| crystal | symmetry | case | theory | remark | result |
|---|---|---|---|---|---|
| FePtNi2 | Pmma | -1.5% biaxial strain in the (100) plane | DFT (PBEsol) | - | DOS within ~0.2 eV of EF 0.788 states/eV per atom; spin polarisation near the Fermi level -55.96 %; maximum atom-resolved spin moment 2.948 Bohr magnetons; strain energy 7.519 meV atom⁻¹; direction-averaged in-plane stress σip (positive for tension) -6.525 GPa |
| W6PtAl | Pm-3 | - | EAM (force field) | - | lowest Γ-point phonon frequency excluding acoustic modes (imaginary reported as negative) 108.2 cm^-1 |
| TiSiC2 | P6_3mc | - | SCAN | - | formation energy per atom -0.2 eV/atom |
| InAlGa2N3P | Pm | -1% biaxial strain in the (001) plane | DFT-LDA | - | calculated Eg 0.0 eV |
| Mo3FeN4 | P2/m | uniaxial strain ε = +1.5% along [010] | DFT (PBE) | - | unit-cell edge length a 4.919 angstrom; unit-cell edge length b 2.887 angstrom; c 5.571 angstrom; density 8.390 g/cm³; mean nearest-neighbor separation 2.129 angstrom; minimum first-shell coordination distance d_min of N 2.117 angstrom |
| HfTiS4 | Pc | - | SCAN | doubtful: it includes the strain energy of another functional's geometry | formation energy per atom -1.5 eV/atom |
| SnWO5 | Pm | biaxial ε∥ = +2.25%, (010) plane | rSCAN | - | calculated Eg 1.5 eV |
| Ba2RuSnO6 | P4/mmm | - | SevenNet-l3i5 (machine-learned potential) | - | B0 152 GPa |